{"compound": "hcp Pd", "space_group": "P6₃/mmc", "method": "EAM (force field)", "remark": "without LO-TO splitting", "highest-frequency Γ mode without LO–TO splitting [cm^-1]": 205}
{"compound": "PdSi", "space_group": "Pmmn", "system": "at the lattice parameters of NiSi", "method": "PET-OMat-S (machine-learned potential)", "remark": "without LO-TO splitting", "highest-frequency Γ mode without LO–TO splitting [cm^-1]": 514}
{"compound": "Ge₃STe₂", "space_group": "I4/mmm", "method": "DFT (LDA)", "remark": "without LO-TO splitting", "highest-frequency Γ mode without LO–TO splitting [cm^-1]": 169}
{"compound": "PbMgS₂", "space_group": "R3m", "method": "PET-MAD-S 1.6 (machine-learned potential)", "remark": "without LO-TO splitting", "highest-frequency Γ mode without LO–TO splitting [cm^-1]": 347}
{"compound": "CuPt-ordered InGaAs₂", "system": "under biaxial strain of +2.4% in the (0001) plane", "method": "DFT-PBE", "remark": "without LO-TO splitting", "highest-frequency Γ mode without LO–TO splitting [cm^-1]": 231}
{"compound": "PtHgSi", "space_group": "F-43m", "method": "DFT-PBEsol", "remark": "without LO-TO splitting", "highest-frequency Γ mode without LO–TO splitting [cm^-1]": 170}
{"compound": "Mg₂HfSiO₆", "space_group": "Cc", "method": "MACE-MPA-0 (machine-learned potential)", "remark": "without LO-TO splitting", "highest-frequency Γ mode without LO–TO splitting [cm^-1]": 935}
{"compound": "LaLu₂ScO₆", "space_group": "P3m1", "method": "MACE-MPA-0 (machine-learned potential)", "remark": "without LO-TO splitting", "highest-frequency Γ mode without LO–TO splitting [cm^-1]": 585}
{"compound": "RbH", "space_group": "P63/mmc", "method": "PET-MAD-S 1.6 (machine-learned potential)", "remark": "without LO-TO splitting", "highest-frequency Γ mode without LO–TO splitting [cm^-1]": 538}
{"compound": "BaAgBi", "space_group": "P6₃/mmc", "method": "DFT-PBEsol", "remark": "without LO-TO splitting", "highest-frequency Γ mode without LO–TO splitting [cm^-1]": 130}
{"compound": "anti-NiAs-type NbN", "system": "[0001] axis strained uniaxially by -1%", "method": "PET-OMAD-S (machine-learned potential)", "remark": "without LO-TO splitting", "highest-frequency Γ mode without LO–TO splitting [cm^-1]": 664}
{"compound": "Ga₃AsSb₂", "space_group": "Imm2", "system": "[100] axis strained uniaxially by -2.4%", "method": "DFT-PBE", "remark": "without LO-TO splitting", "highest-frequency Γ mode without LO–TO splitting [cm^-1]": 240}
{"compound": "PbMg₂SeTe₂", "space_group": "Cm", "method": "SevenNet-0 (machine-learned potential)", "remark": "without LO-TO splitting", "highest-frequency Γ mode without LO–TO splitting [cm^-1]": 258}
{"compound": "InGa₃S₄", "space_group": "P3m1", "method": "PET-OMat-S+D3(BJ) (machine-learned potential)", "remark": "without LO-TO splitting", "highest-frequency Γ mode without LO–TO splitting [cm^-1]": 344}
{"compound": "GaBP₂", "space_group": "R3m", "method": "DFT-PBEsol", "remark": "without LO-TO splitting", "highest-frequency Γ mode without LO–TO splitting [cm^-1]": 730}
{"compound": "β-brass (CuZn)", "method": "PET-OMat-S (machine-learned potential)", "remark": "without LO-TO splitting", "highest-frequency Γ mode without LO–TO splitting [cm^-1]": 195}